First-principles data

At the HSE level, the (11-20) surface of CaPdSeO6 in P312 (10.0 Å film) shows a calculated band gap of 2.02 eV.
According to r²SCAN, zinc blende GeC has a bulk modulus of 190 GPa.
According to GGA-PBEsol, the (110) surface of Rh4Ni in I4/m (12.5 Å film) has a calculated band gap of 0.00 eV.
At the PBEsol+SOC level, Rb2MnI6 in Fm-3m shows a largest spin moment on one atom of 3.317 μB and a largest orbital moment on one atom, in size of 0.098 μB.
At the HSE12 level, the (10-10) CsVI3 surface in P63/mmc (6.9 Å film) (remark: not the ground state) shows a calculated band gap of 4.22 eV.
At the HISS level, the (101) Nb3Pd2 surface in I4/mmm (11.0 Å film) shows a calculated band gap of 0.00 eV.
At the HSE12s level, the (11-20) KBiSSe surface in R3m (10.4 Å film) shows a calculated band gap of 1.94 eV.
According to BLYP, Pd substituting for Zr in ZrNi2Si2 in I4/mmm (1 in 5) (remark: doubtful: it includes the strain energy of another functional's geometry) has a substitution energy of 2.57 eV.
According to GGA-PBEsol, the point defect Ga_Si in a sheet of SiTe (1 in 18) (remark: doubtful) has a substitution energy of -0.28 eV.
According to GGA-PBEsol, a slab cut parallel to the (110) plane of YScCu (about 12 Å thick (on the ordered crystal's own axes), with Zn for the outermost Cu) has a mean distance to the nearest neighbour of 2.797 Å, a height between the outermost atoms of 9.407 Å and a distance from a replaced site to the nearest atom of the rest of the film of 2.795 Å.
At the PET-OMat-S (machine-learned potential) level, CuAg3Si2Se6 in P1 shows a bulk modulus of 49 GPa.
At the EAM (force field) level, the (100) Fe2PdNi surface in I4/mmm (7.2 Å film) shows a surface energy of 1.68 J/m².
According to DFT-LDA, the point defect Si_In in MAX-phase Zr2InN (1 in 8) has a density of states within about 0.4 eV of the Fermi level of 0.401 states/eV per atom.
At the HSEsol level, Mg2PbF6 in P-31m shows a calculated band gap of 6.61 eV.
According to HSE06+D3(BJ), Ga8Te4Se3S in P1 has a calculated widest gap near the Fermi level of 0.800 eV and a calculated gap between filled and empty levels of 0.800 eV.
According to HSE, Te substituting for Ge (6-fold site) in CaGe2O5 in Pbam (1 in 8) has a calculated widest gap near the Fermi level of 2.941 eV and a calculated gap between filled and empty levels of 2.941 eV.
According to rVV10, a B atom occupying a Cu lattice site in copper metasilicate in Pmma (sublattice concentration 1/8) (remark: not the ground state) has a net spin moment of the cell of 6 μB and a largest spin moment on one atom of 0.647 μB.
At the r²SCAN+rVV10 level, the point defect Mn_Sn in alpha-SnO (1 in 16) shows a substitution energy of -0.38 eV.
At the HSE level, MgScNi in P4/mmm (remark: doubtful: it includes the strain energy of another functional's geometry) shows a formation energy of -0.26 eV per atom.
According to vdW-DF-C09, the point defect v_As^{0} (site 3 of 5) in In3Al3As5Sb in P3m1 (36-atom cell) (remark: doubtful: the moment doesn't fit the electron count, so bands are partly filled on this k-mesh) has a net spin moment of the cell of 0.857 μB and a largest spin moment on one atom of 0.151 μB.
According to r²SCAN+SOC, the (11-20) surface of ZrAuGa in P63mc (6.5 Å film) has a density of states within about 0.2 eV of the Fermi level of 0.898 states/eV per atom.
At the HSE level, Sr4Ca3Zn2 in C2/m shows a calculated band gap of 0.00 eV.
According to BEEF-vdW, a slab cut parallel to the (010) plane of Sc3Ta2NbC6 (about 14 Å thick ({11-20} on the underlying hexagonal axes)) has a calculated band gap of 0.00 eV.
According to r²SCAN, Li2NiIn in F-43m has a lattice constant a of 6.158 Å.